Calculated properties

## CHNH adsorption on Si-terminated MnP-type RhSi(011), axes ordered b < a < c
rev-vdW-DF2 results
net Bader charge on the adsorbate: -0.54 e
work function change on adsorption (one adsorbate per 1.58 nm²): -0.48 eV
highest harmonic wavenumber of the adsorbate: 3380 cm-1

## amorphous In-Ga-Zn oxide (In:Ga:Zn = 1:3:2), Ga atom (bonded to 4 O; 3.56 Å from the defect) (the higher in coupling of 2 such) at an O vacancy holding one H (charge -1; as H on metal; the missing O was bonded to 3 Ga; nearest metals Ga at 1.6 Å, Ga at 1.8 Å, Ga at 2.1 Å, Ga at 3.4 Å and Ga at 3.6 Å)
LAK on r²SCAN geometries results
remark: such values missed their lab check; a learned potential made the glass; metals trap two of the electrons, and in HSE06 such forms are almost never as stable as charge +1
quadrupole coupling C_Q of ⁷¹Ga: 15.3 MHz

## rock-salt MgO, Mg-site B, charge +1
r2SCAN results
Bader charge of O (mean over 3 atoms 1.4 Å from the defect's centre): -1.67 e
Bader charge of Mg (mean over 3 atoms 2.4 Å from the defect's centre): 1.66 e
Bader charge of O (one atom 2.7 Å from the defect's centre): -1.66 e
Bader charge of O (mean over 3 atoms 2.9 Å from the defect's centre): -1.64 e
Bader charge of Mg (mean over 5 atoms 3.1 Å from the defect's centre): 1.67 e
Bader charge of Mg (mean over 2 atoms 3.9 Å from the defect's centre): 1.67 e

## Si–O bond-breaking reaction of water with Si(OSiH<sub>3</sub>)<sub>2</sub>(OH)-OSiH<sub>3</sub> (a cluster mimicking SiO<sub>2</sub>) promoted by F⁻(aq), 3 further explicit waters, etchant at 1 mol/L, associative path
ωB97M-V/SMD//B3LYP-D4 results
remark: this method missed its lab check; in ωB97M-V/SMD it lies below a neighboring minimum, so is no barrier from that side
Gibbs energy of the third transition state relative to the separated reactants (H transfer, 25 °C): 58.5 kJ/mol

## gaseous CoHI
PBE0-D3(BJ) results
remark: spin-orbit coupling is treated only roughly
Co-H distance (centre to ligand): 1.560 Å
Co-I distance (centre to ligand): 2.475 Å
intrinsic atomic orbital charge on the central Co: 1.07 e
Bader charge on the central Co: 0.93 e

## W substituting for Si at the coincidence interface of tetragonal WSi2(110) with Si-terminated 3C-SiC(111), substituting on the most compressed Si site, one antisite atom per 0.71 nm², matched at 4:9 surface cells, rotated by 0.2°, SiC strained by -1.7% and -2.5%
r2SCAN results
remark: not checked against measurements; an idealized interface, with no sites tried inside the SiC
segregation energy from a substitutional site in bulk WSi2 (negative if bound): -1.12 eV

## aqueous [Ga(C2H3O3)(H2O)4]²⁺, octahedral, singlet, ligand bound by 1 alcohol OH and 1 carboxyl O, protonated at coordinated alcohol O; ligand, in any protonation state: glycolate
B3LYP-D4/C-PCM with 12 explicit outer waters results
mean bond length from Ga to the ligand's carboxyl O: 1.956 Å
mean bond length from Ga to the ligand's alcohol OH: 2.038 Å
mean bond length from Ga to water: 1.993 Å
number of hydrogen bonds donated to the outer waters: 9
number of hydrogen bonds accepted from the outer waters: 2

## zinc-blende BN, As interstitial, charge +3, no free-carrier scattering
r²SCAN + T-matrix and Boltzmann transport results
remark: this method missed its lab check on dopants that give free carriers; the defect's scattering is probably a little low
threshold defect concentration (lowering the lattice thermal conductivity at 300 K by 10%): 1.5e+18 cm⁻³
threshold defect concentration (lowering the lattice thermal conductivity at 300 K by 50%): 2.5e+19 cm⁻³

## BiLa (Fm-3m), r2SCAN structure
LAK results
remark: without dispersion, so weakly bound layers or chains may lie too far apart; its Fermi surface is small, so slight doping could change this greatly
ballistic conductance per area (across the (001) plane): 0.0464 ×10¹⁵ S/m²
ballistic conductance per area (across the (110) plane): 0.0480 ×10¹⁵ S/m²
ballistic conductance per area (across the (111) plane): 0.0491 ×10¹⁵ S/m²

## gas-phase oxidative addition Mo(CH2CHCH2)Cp(CO) + CH3OH → MoH(CH2CHCH2)(CH3O)Cp(CO)
ωB97X-D3(BJ) results
activation entropy at 298 K and 1 bar (from separated reactants, singlet path): -184.6 J/(mol K)
zero-point contribution to the activation enthalpy (from separated reactants, singlet path): -3.6 kJ/mol

## Ni (Fm-3m), Y on Ni's site
PBEsol results
remark: the same calculation in RPBE missed its lab check
isotropic principal value of the elastic dipole (positive if it expands the crystal): 18.0 eV

## bare Ru(0001), reaction NMe2* → MeN=CH2* + H* (ligand's decomposition on a metal; following HNMe2 → NMe2* + H), 1.01 nm² cell
r²SCAN+rVV10 results
remark: not checked against measurements
reaction energy: -0.33 eV

## Si at the coincidence interface of Rh(111) with Si-terminated 3C-SiC(111), substituting for Rh 1.0 Å from the interface plane, one solute atom per 0.75 nm², matched at 4:3 surface cells, rotated by 30°, SiC strained by 0.7% and 0.7%
r2SCAN results
remark: not checked against measurements; an idealized interface, with no sites tried inside the SiC
segregation energy from a substitutional site in bulk Rh (negative if bound): -0.12 eV

## Cu_i in amorphous Ta<sub>3</sub>N<sub>5</sub>, charge +1, mean over cells' lowest sites
r2SCAN results
remark: this method missed its lab check; a learned potential made the glass
distance from Cu to its nearest atom: 1.98 Å

## SiHF<sub>2</sub>* → SiF<sub>2</sub>* + H* on the Si-terminated Mo<sub>3</sub>Si(110) surface
harmonic transition-state theory on r²SCAN+rVV10//rev-vdW-DF2 results
remark: the same calculation in rev-vdW-DF2 missed its lab check on barriers
log10 of the forward rate constant in s⁻¹ (200 °C): 8.2
log10 of the forward rate constant in s⁻¹ (300 °C): 9.1
log10 of the forward rate constant in s⁻¹ (400 °C): 9.7
log10 of the backward rate constant in s⁻¹ (300 °C, per site at unit coverages): 11.6

## amorphous Si<sub>3</sub>N<sub>4</sub>, surface groups: 4.3 NH<sub>2</sub>/nm² + 4.3 NH/nm², reaction RuO4 → RuO4* (in which the surface's Si-N bond parts) at a full inhibitor layer of butyltrihydroxysilane (bound by Si(nBu)(OH)3 + NH2* → SiC4H11O3* + NH3; 3.4 per nm²), 1.16 nm² cell, gas at 10 Pa
transition-state theory on optB88-vdW//r²SCAN+rVV10 results
remark: not checked against measurements; a structure isn't fully relaxed; from a constrained structure, not a true saddle; its edge-sharing tetrahedra may be unusually reactive; its electronic state is in doubt; one patch of a glass that a learned potential made; the slab has a lower form; with estimated vibrations
log10 of the rate constant of the reaction from the adsorbed state in s⁻¹ (250 °C): -20.0

## Cu (Fm-3m), free-standing 1.86 nm thick (111) film, 9 atomic layers, with 9 N atoms/nm² adsorbed in an ordered layer on the top face, 300 K, current along [10-1]
r2SCAN results
remark: not checked against measurements; the adsorbed layer is unstable against desorbing as molecules
ballistic conductance per width (Fermi level shifted by -0.2 eV): 18.7 G₀/nm
ballistic conductance per width (Fermi level shifted by -0.1 eV): 18.8 G₀/nm
ballistic conductance per width (Fermi level shifted by +0.1 eV): 18.9 G₀/nm
ballistic conductance per width (Fermi level shifted by +0.2 eV): 18.5 G₀/nm

## Si3Ge (P-4m2) with As on 1.56% of the Ge sites (1.9×10²⁰ cm⁻³), ordered alloy, periodic array of neutral dopants, at the undoped r2SCAN lattice, no spin-orbit coupling
TASK on r²SCAN geometries results
remark: not checked against measurements
number of free electrons per dopant: 1

## clean AlN(000-1) with a 2×2 Al-adatom reconstruction, reaction NH3(g) → NH2* + H* (dissociative adsorption; NH2 goes to the Al adatom and H to the N rest atom) at an adatom and the nearest rest atom (bare Al and bare N), 1.00 nm² cell
HSE06-D3(BJ)//r²SCAN+rVV10 results
remark: r2SCAN+rVV10 missed its lab check on barriers
activation barrier (from the adsorbed state): 0.38 eV
transition-state energy (relative to the separated reactants): -1.52 eV
reverse barrier: 1.72 eV

## CH<sub>3</sub>CH<sub>2</sub>CH<sub>3</sub>* → CH<sub>3</sub>CH<sub>2</sub>CH<sub>2</sub>* + H* on the Si-terminated C54-TiSi<sub>2</sub>(111) surface
RPBE//rev-vdW-DF2 results
energy of the transition state relative to the gas-phase reactant: 1.85 eV

## amorphous In-Ga-Zn oxide (In:Ga:Zn = 4:1:1), O atom (bonded to 3 In and 1 Ga at 1.95 to 2.31 Å), defect-free, quenched sample 2
r²SCAN with semicore states results
remark: such values missed their lab check; a learned potential made the glass
quadrupole coupling C_Q of ¹⁷O: -1.91 MHz

## otherwise hydrogen-terminated silicon (001)-(2×1) with one tin atom just below the adsorption site, reaction Si2H6(g) → SiH3* + SiH3* (dissociative adsorption) at the two atoms of one dimer (bare Si and bare Si), 2.36 nm² cell
r²SCAN+rVV10 results
length of the new Si-Si bond in the product (shorter of two): 2.33 Å
length of the new Si-Si bond in the product (longer of two): 2.35 Å

## individual Ru atom on a free-standing 1H-MoS<sub>2</sub> membrane with a defect cut from its upper face by removing one Mo and three S atoms bonded to it, at the transition state for passing through
r²SCAN+rVV10 results
height above the sheet's mid-plane: -0.67 Å
Bader charge of Ru: 0.17 e
Hirshfeld moment of Ru: 0.09 μB
net spin moment: 0 μB
shortest Ru-S distance: 2.22 Å
shortest Ru-Mo distance: 2.58 Å

## amorphous HfO<sub>2</sub> at zero adsorbate coverage, etch step *OH + *OH → *O + H2O(g) (H2O forming from OH and a neighbouring OH; once the site has reacted with 2 HCl), 1.19 nm² cell
HSE06-D3(BJ)//r²SCAN+rVV10 results
remark: not checked against measurements; a better way to the gas may need less; one patch of a glass that a learned potential made; the initial surface may have a lower form
overall barrier (largest rise from any state to a later one, desorption included): 2.07 eV